First-principles data

According to r2SCAN+rVV10, the band of the antisymmetric Hf-O stretch of OH bonded to two Hf (one mode per cell) at the reacting site after the step O-H* + HfCl4 → O-HfCl3* + HCl on a-HfO2 terminated by OH at an areal density of 6.7 nm⁻² (simulation cell of 1.2 nm²) (remark: such values missed their lab check in r2SCAN+rVV10; one small patch, and a learned potential made the glass; the product may have lower forms) has a harmonic wavenumber of 519 cm-1.

According to RPBE at r2SCAN's lattice, a silicon-on-hafnium antisite defect paired with an aluminum-for-silicon substitution (Si_Hf–Al_Si) in zircon-type hafnium silicate (charge -2, C1 symmetry, local vibrational mode: the highest of 2, in a phonon gap) (remark: its lab check passed, but had no case like this) has a harmonic wavenumber of 827 cm-1.

At the rev-vdW-DF2 level, the band of the scissor of CH2 bonded to two C (one mode per cell) at the reacting site after the step N-H* + Ru(EtCp)(dmpd) → N-Ru(EtCp)* + Hdmpd (dmpd = 2,4-dimethylpentadienyl) on NH2/NH-terminated β-Si3N4(0001) (6.0 NH2 nm⁻², 6.0 NH nm⁻²) (simulation cell of 1.5 nm²) (remark: such values missed their lab check in r2SCAN+rVV10; the product may have lower forms) shows a harmonic wavenumber of 1413 cm-1.

According to DFT-r2SCAN, interstitial hydrogen paired with a copper-for-gallium substitution (H_i–Cu_Ga) in gallium arsenide (GaAs) (charge -1, C3v symmetry, local vibrational mode: the 2nd highest of 2, a bend or wag of H across its bonds to As and Cu, 2-fold degenerate) (remark: less sure, as it changed much with one k-point) has a harmonic wavenumber of 400 cm-1.

According to rev-vdW-DF2, the band of the Si-O stretch of OH bonded to Si (mixed with the bend of OH bonded to Si; motion of the slab's own bonds; 7 modes per cell) at the reacting site before the step O-SiMe3* + BCl3 → O-BCl2* + SiMe3Cl (earlier: SiMe3(NMe2) binds at O-H and loses NMe2 as HNMe2) on Q³ α-cristobalite SiO2(101) surface (4.9 SiOH nm⁻²) (simulation cell of 1.6 nm²) (remark: such values missed their lab check in r2SCAN+rVV10) has a harmonic wavenumber (intensity-weighted mean) of 896 cm-1.

At the DFT-PBEsol level, the band of the bend of OH bonded to Ga and In (mixed with the antisymmetric W-F stretch of F bonded to W; the 4th highest in wavenumber of 4 such; one mode per cell) at the reacting site before the step O-H* + O-WF5* → (O)2WF4* + HF (earlier: WF6 binds at O-H and loses F as HF) on amorphous InGaZnO4 with 6.9 OH per nm² (1.2 nm² cell) (remark: such values missed their lab check in r2SCAN+rVV10; one small patch, and a learned potential made the glass) shows a harmonic wavenumber of 471 cm-1.

At the DFT-PBEsol level, the band of the Ge-Si stretch of Si bonded to three C and Ge (mixed with the motion of the slab's own bonds; one mode per cell) at the reacting site after the step SiMe3(NMe2) → SiMe3* + NMe2* on bare Ge(100), with buckled dimers (p(2×2)) (1.3 nm² cell) (remark: the product may have lower forms) shows a harmonic wavenumber of 330 cm-1.

According to DFT-PBEsol, the band of the bend of OH bonded to three Al (the highest in wavenumber of 4 such; 3 modes per cell) at the reacting site after the step O-H* + HfCl4 → O-HfCl3* + HCl on hydroxylated α-Al2O3(1-102) (4.1 terminal OH/nm², 4.1 bridging OH/nm²) (simulation cell of 1.2 nm²) (remark: such values missed their lab check in r2SCAN+rVV10; the product may have lower forms) has a harmonic wavenumber (intensity-weighted mean) of 1277 cm-1.

According to DFT-r2SCAN, interstitial hydrogen paired with a nitrogen-for-oxygen substitution (H_i–N_O) in romarchite (tin monoxide) (charge 0, C1 but nearly Cs symmetry, local vibrational mode: the 3rd highest of 4, a bend or wag of H across its bond to N) has a harmonic wavenumber of 646 cm-1, a harmonic wavenumber (D in place of the defect's H) of 582 cm-1 and a harmonic wavenumber (¹⁵N in place of ¹⁴N at the defect's N) of 637 cm-1.

According to DFT-PBEsol, the band of the bend of OH bonded to three La (the highest in wavenumber of 4 such; one mode per cell) at the reacting site after the step O-H* + O-HfCl3* → (O)2HfCl2* + HCl (earlier: HfCl4 binds at O-H and loses Cl as HCl) on hydroxylated hexagonal La2O3(0001), with 10.0 OH per nm² (1.2 nm² cell) (remark: such values missed their lab check in r2SCAN+rVV10; one of several forms of this termination; the product may have lower forms) has a harmonic wavenumber of 942 cm-1.

According to r2SCAN+rVV10, the band of the Si-Si stretch of SiH3 bonded to Si (mixed with the motion of the slab's own bonds; one mode per cell) at the reacting site after the step Si2H6(g) → SiH3* + SiH3* (at the two atoms of one dimer (bare Si and bare C)) on otherwise H-terminated Si(001)-2×1 (simulation cell of 2.4 nm²) (remark: the product may have lower forms; less sure, as it couples to atoms that were held) has a harmonic wavenumber of 452 cm-1 and a harmonic wavenumber with D in place of H of 452 cm-1.

According to r2SCAN+rVV10, a gain peak (mostly the symmetric C-H stretch of CH3 bonded to C) in the infrared difference spectrum (after less before, reacting groups only, field normal to the surface, 20 cm-1 line width) of the step SiH3(NiPr2) → SiH3* + NiPr2* on bare Mo(110) (1.1 nm² cell) (remark: such values missed their lab check in r2SCAN+rVV10; the product may have lower forms) has a harmonic wavenumber of 3020 cm-1.